| compound | method | remark | adatom hop rate per path along the second-easiest diffusion direction at 25 °C [s⁻¹] | adatom hop rate per path along the second-easiest diffusion direction at 100 °C [s⁻¹] | adatom hop rate per path along the second-easiest diffusion direction at 250 °C [s⁻¹] | adatom hop rate per path along the second-easiest diffusion direction at 400 °C [s⁻¹] |
|---|---|---|---|---|---|---|
| a single O adatom on bare NiSi(010), in the setting Pnma, whose b is the shortest axis | transition-state theory on RPBE with r²SCAN+rVV10's prefactor | the same calculation in r2SCAN+rVV10 missed its lab check on barriers; probably depends on the cell's size; the thin slab distorts; the surface is metastable, as it has a lower form | 3.4e-30 | 1.1e-21 | 5.5e-12 | 1.3e-06 |